[SevenNet-l3i5 (machine-learned potential)] Sr2Mg2ZnAu3In4 (space group Cm): mean atomic volume = 24.5 Å³/atom
[HSE06 hybrid DFT] Al4InP2Sb3 (space group Imm2, No. 44), +0.75% uniaxial strain along [001]: mean atomic volume = 26.5 Å³/atom
[WC] MgRuCuZn (space group Pmmm, No. 47), +1.2% biaxial strain in the (001) plane: density of states within about 0.2 eV of the Fermi energy = 0.447 states/eV per atom, ⟨vF⟩ = 4.202 10⁵ m/s, strain energy = 2.913 meV/atom, half-trace of the in-plane stress tensor (compression negative) = 2.834 GPa
[HSE06 hybrid DFT] GaAl4N2As3 (space group I-4m2): E_form = -0.52 eV/atom